DFT results

K2Pd [P6/mmm]
functional: HSE
density of states within about 0.2 eV of the Fermi level: 0.301 states/eV per atom
mean Fermi velocity: 7.882 10⁵ m/s
elastic constant C11: 19.78 GPa
elastic constant C12: 21.75 GPa
elastic constant C13: 5.42 GPa
elastic constant C33: 19.99 GPa

Al<sub>4</sub>CuRu [#12]
functional: MS2
density of states within about 0.2 eV of the Fermi level: 0.216 states/eV per atom